compound, space group, system, theory, remark, valence band maximum below the vacuum level [eV]
WSSe, P-3m1, "sheet, 2 layers", r²SCAN, -, 4.7
InGa2PAs2, Imm2, "(100) surface, 4.1 Å film", PBEsol, -, 5.3
InAl₂AsBi₂, Cm, "(010) face, 4.5 Å film", r²SCAN, -, 5.0
ZnMnTe₂, R3m, "(112̄0) face, 8.7 Å film", PBE, not the ground state, 4.7